| Formula | Space group | Theory | Sommerfeld constant from r2SCAN with any spin-orbit coupling correction included [mJ/(mol K²)] |
|---|---|---|---|
| LaMg3Rh | P21/m | r2SCAN with the coupling to phonons | 7.31 |